## HfO$_2$ (Pbcn, SG 60) with erbium at 6.25% of cation sites, charge neutrality being kept by oxygen vacancies at 1.56% of oxygen sites, Hf$_{30}$Er$_2$O$_{63}$ SQS supercell, one configuration, matched to the polar phase's (001) plane at -2% biaxial strain, own lowest-energy orientation
r²SCAN+rVV10 results
effective coordination number (ECN) of Er: 5.4
average length of bonds to Er: 2.210 Å
effective coordination number (ECN) of Hf: 5.7
average length of bonds to Hf: 2.071 Å
effective coordination number (ECN) of O: 2.9
average length of bonds to O: 2.077 Å